Calculated properties

crystal & space group & system & theory & ΔE_sub [eV] \\
\hline
Zn₂WO₄ & C2/c & In_Zn center, 1 in 8 & HSE06 & 1.00 \\